Simulation summary

Within DFT-r2SCAN, ZnWO3F2 in Cmcm is found to have a conduction-band effective mass of 1.40 m₀. Within DFT-r2SCAN, tetragonal Cu5MgSc4 in P4/mmm is found to have a bandwidth of hyperbolic dispersion of 0.00 eV and a mean ε2 over 800–2500 nm (interband only, no Drude term) of 23.